Calculated properties

formula	symmetry	case	method	result
FeCo₅ intermetallic	P6̄m2, #187	-	GGA-PBEsol	lattice constant a 2.454 Å; lattice constant c 12.04 Å
SnSi2Ge3	Cm	Al substituting for Si (site 2 of 3), 25% Al	GGA-PBEsol	lattice constant a 7.066 Å; lattice constant b 12.21 Å; lattice constant c 7.030 Å; mean distance from the doped site to its 4 nearest neighbours 2.500 Å; change in volume per atom 1.503 %